1. Li2CuSbS4 (I-4): RPA@r²SCAN ΔH_mix relative to Cu3SbS4 (I-42m) and Li3SbS4 (I-42m) 2.706 meV per atom